r²SCAN predicts that a C DB backed by three Si atoms near the interface of SiO2 with the polar faces of 4H-SiC, interface model 2 (1.0 Å deep in 4H-SiC, interface 2, C-face (000-1) 4H-SiC/SiO2) (remark: one site in one model; shallow levels aren't counted) has a q(EF = E_VBM), 4H-SiC of 0.00 e and a stable charge q for a Fermi energy at the 4H-SiC conduction-band edge of -1 e. HISS gives interstitial hydrogen near the 4H-SiC(0001)/Al2O3 interface (5.2 Å into the 4H-SiC from interface 1, the Si face, (0001), of 4H-SiC against Al2O3, bonded to 1 C + 1 Si at charge +1, bonded to 4 Si at charge -1) (remark: one site in one model; shallow levels aren't counted) a q(EF = E_VBM), 4H-SiC of 1 e and a stable charge q for a Fermi energy at the 4H-SiC conduction-band edge of -1 e.